crystal; space group; method; result
In2GeSe4; C2/m, monoclinic; GW (G₀W₀@HSE06); "calculated Eg^dir 1.10 eV; quasi-particle pole strength at the valence band top 0.78; Z(CBM) 0.79; calculated band gap with SOC 0.74 eV; calculated direct gap Eg,dir with spin-orbit coupling included 1.09 eV"
C14 Laves phase YbCd2; -; r2SCAN; density of states at the Fermi level 0.72 per eV per atom